compound; case; theory; remark; result
gaseous SnH2(NH2)2; name: diamidodihydridotin; ωB97M-V//ωB97X-D3(BJ); -; "N 2p contribution to the orbital from which the electron is removed in vertical ionisation 98 %; r.m.s. radius of the orbital that loses an electron on vertical ionisation 2.0 Å"
gaseous SiH3(NH2); name: aminosilane; ωB97M-V//ωB97X-D3(BJ); -; "N 2p contribution to the orbital from which the electron is removed in vertical ionisation 76 %; H 1s contribution to the orbital from which the electron is removed in vertical ionisation 20 %; r.m.s. radius of the orbital that loses an electron on vertical ionisation 1.5 Å"
gaseous ZnEt(NiPr2); name: (diisopropylamido)(ethyl)zinc; ωB97M-V//ωB97X-D3(BJ); -; "N 2p contribution to the orbital from which the electron is removed in vertical ionisation 76 %; C 2p contribution to the orbital from which the electron is removed in vertical ionisation 9 %; H 1s contribution to the orbital from which the electron is removed in vertical ionisation 8 %; r.m.s. radius of the orbital that loses an electron on vertical ionisation 1.6 Å"
gaseous NHEt; name: ethylaminyl radical; ωB97M-V//ωB97X-D3(BJ); spin-contaminated; "N 2p contribution to the orbital from which the electron is removed in vertical ionisation 79 %; H 1s contribution to the orbital from which the electron is removed in vertical ionisation 14 %; C 2p contribution to the orbital from which the electron is removed in vertical ionisation 5 %; r.m.s. radius of the orbital that loses an electron on vertical ionisation 1.3 Å"
gaseous Si(NMe2)3(OH); name: tris(dimethylamino)(hydroxy)silane; ωB97M-V//ωB97X-D3(BJ); -; "N 2p contribution to the orbital from which the electron is removed in vertical ionisation 74 %; H 1s contribution to the orbital from which the electron is removed in vertical ionisation 18 %; r.m.s. radius of the orbital that loses an electron on vertical ionisation 2.2 Å"
gaseous AlCl2(NSi2H6); name: dichloro(disilylamido)aluminium; ωB97M-V//ωB97X-D3(BJ); -; "N 2p contribution to the orbital from which the electron is removed in vertical ionisation 63 %; H 1s contribution to the orbital from which the electron is removed in vertical ionisation 28 %; r.m.s. radius of the orbital that loses an electron on vertical ionisation 1.9 Å"
gaseous Co(NH2)2; name: diamidocobalt; ωB97M-V//ωB97X-D3(BJ); spin-contaminated; "N 2p contribution to the orbital from which the electron is removed in vertical ionisation 87 %; Co 3d contribution to the orbital from which the electron is removed in vertical ionisation 12 %; r.m.s. radius of the orbital that loses an electron on vertical ionisation 1.4 Å"
gaseous Ti(NCO)(OMe)3; name: (isocyanato)trimethoxotitanium; ωB97M-V//ωB97X-D3(BJ); -; "N 2p contribution to the orbital from which the electron is removed in vertical ionisation 47 %; O 2p contribution to the orbital from which the electron is removed in vertical ionisation 46 %; r.m.s. radius of the orbital that loses an electron on vertical ionisation 2.1 Å"
gaseous pyridazine; -; ωB97M-V//ωB97X-D3(BJ); -; "N 2p contribution to the orbital from which the electron is removed in vertical ionisation 68 %; N 2s contribution to the orbital from which the electron is removed in vertical ionisation 16 %; C 2p contribution to the orbital from which the electron is removed in vertical ionisation 10 %; r.m.s. radius of the orbital that loses an electron on vertical ionisation 1.4 Å"
gaseous GaMe2(NEtMe); name: (ethylmethylamido)dimethylgallium; ωB97M-V//ωB97X-D3(BJ); -; "N 2p contribution to the orbital from which the electron is removed in vertical ionisation 71 %; H 1s contribution to the orbital from which the electron is removed in vertical ionisation 14 %; C 2p contribution to the orbital from which the electron is removed in vertical ionisation 7 %; Ga 4p contribution to the orbital from which the electron is removed in vertical ionisation 6 %; r.m.s. radius of the orbital that loses an electron on vertical ionisation 1.5 Å"
gaseous InH2(NEt2); name: (diethylamido)dihydridoindium; ωB97M-V//ωB97X-D3(BJ); -; "N 2p contribution to the orbital from which the electron is removed in vertical ionisation 71 %; H 1s contribution to the orbital from which the electron is removed in vertical ionisation 13 %; In 5p contribution to the orbital from which the electron is removed in vertical ionisation 7 %; C 2p contribution to the orbital from which the electron is removed in vertical ionisation 6 %; r.m.s. radius of the orbital that loses an electron on vertical ionisation 1.6 Å"
gaseous SnH3(NCO); name: trihydrido(isocyanato)tin; ωB97M-V//ωB97X-D3(BJ); -; "N 2p contribution to the orbital from which the electron is removed in vertical ionisation 52 %; O 2p contribution to the orbital from which the electron is removed in vertical ionisation 32 %; H 1s contribution to the orbital from which the electron is removed in vertical ionisation 10 %; r.m.s. radius of the orbital that loses an electron on vertical ionisation 1.8 Å"
gaseous AsH2(NEtMe); name: (ethylmethylamino)arsine; ωB97M-V//ωB97X-D3(BJ); -; "N 2p contribution to the orbital from which the electron is removed in vertical ionisation 69 %; H 1s contribution to the orbital from which the electron is removed in vertical ionisation 18 %; C 2p contribution to the orbital from which the electron is removed in vertical ionisation 8 %; r.m.s. radius of the orbital that loses an electron on vertical ionisation 1.6 Å"
gaseous SiCl3(NHtBu); name: (tert-butylamino)trichlorosilane; ωB97M-V//ωB97X-D3(BJ); -; "N 2p contribution to the orbital from which the electron is removed in vertical ionisation 68 %; C 2p contribution to the orbital from which the electron is removed in vertical ionisation 14 %; Cl 3p contribution to the orbital from which the electron is removed in vertical ionisation 10 %; r.m.s. radius of the orbital that loses an electron on vertical ionisation 1.7 Å"
gaseous GaMe2(NiPr2); name: (diisopropylamido)dimethylgallium; ωB97M-V//ωB97X-D3(BJ); -; "N 2p contribution to the orbital from which the electron is removed in vertical ionisation 72 %; C 2p contribution to the orbital from which the electron is removed in vertical ionisation 14 %; Ga 4p contribution to the orbital from which the electron is removed in vertical ionisation 7 %; r.m.s. radius of the orbital that loses an electron on vertical ionisation 1.6 Å"
gaseous InCl(NMe2)2; name: chlorobis(dimethylamido)indium; ωB97M-V//ωB97X-D3(BJ); -; "N 2p contribution to the orbital from which the electron is removed in vertical ionisation 76 %; H 1s contribution to the orbital from which the electron is removed in vertical ionisation 18 %; r.m.s. radius of the orbital that loses an electron on vertical ionisation 2.1 Å"
gaseous NHMe; name: methylaminyl radical; ωB97M-V//ωB97X-D3(BJ); spin-contaminated; "N 2p contribution to the orbital from which the electron is removed in vertical ionisation 81 %; H 1s contribution to the orbital from which the electron is removed in vertical ionisation 13 %; C 2p contribution to the orbital from which the electron is removed in vertical ionisation 4 %; r.m.s. radius of the orbital that loses an electron on vertical ionisation 1.2 Å"
gaseous SnH3(NHMe); name: trihydrido(methylamido)tin; ωB97M-V//ωB97X-D3(BJ); -; "N 2p contribution to the orbital from which the electron is removed in vertical ionisation 76 %; H 1s contribution to the orbital from which the electron is removed in vertical ionisation 16 %; r.m.s. radius of the orbital that loses an electron on vertical ionisation 1.5 Å"
gaseous NCl2; name: nitrogen dichloride; ωB97M-V//ωB97X-D3(BJ); -; "N 2p contribution to the orbital from which the electron is removed in vertical ionisation 55 %; Cl 3p contribution to the orbital from which the electron is removed in vertical ionisation 44 %; r.m.s. radius of the orbital that loses an electron on vertical ionisation 1.5 Å"
gaseous SiMe(NH2)3; name: triamino(methyl)silane; ωB97M-V//ωB97X-D3(BJ); -; "N 2p contribution to the orbital from which the electron is removed in vertical ionisation 98 %; r.m.s. radius of the orbital that loses an electron on vertical ionisation 1.9 Å"
gaseous LaBr2(NH2); name: amidodibromolanthanum; ωB97M-V//ωB97X-D3(BJ); -; "N 2p contribution to the orbital from which the electron is removed in vertical ionisation 86 %; La 5d contribution to the orbital from which the electron is removed in vertical ionisation 9 %; r.m.s. radius of the orbital that loses an electron on vertical ionisation 1.3 Å"
gaseous HfF(NMe2)3; name: tris(dimethylamido)fluorohafnium; ωB97M-V//ωB97X-D3(BJ); -; "N 2p contribution to the orbital from which the electron is removed in vertical ionisation 69 %; H 1s contribution to the orbital from which the electron is removed in vertical ionisation 18 %; Hf 5d contribution to the orbital from which the electron is removed in vertical ionisation 7 %; r.m.s. radius of the orbital that loses an electron on vertical ionisation 1.6 Å"
gaseous ZnCl(NC4H8); name: chloro(pyrrolidino)zinc; ωB97M-V//ωB97X-D3(BJ); -; "N 2p contribution to the orbital from which the electron is removed in vertical ionisation 75 %; H 1s contribution to the orbital from which the electron is removed in vertical ionisation 14 %; C 2p contribution to the orbital from which the electron is removed in vertical ionisation 5 %; r.m.s. radius of the orbital that loses an electron on vertical ionisation 1.5 Å"
gaseous CrO2Cl(NH2); name: amidochlorodioxochromium; ωB97M-V//ωB97X-D3(BJ); -; "N 2p contribution to the orbital from which the electron is removed in vertical ionisation 52 %; Cl 3p contribution to the orbital from which the electron is removed in vertical ionisation 34 %; O 2p contribution to the orbital from which the electron is removed in vertical ionisation 10 %; r.m.s. radius of the orbital that loses an electron on vertical ionisation 1.9 Å"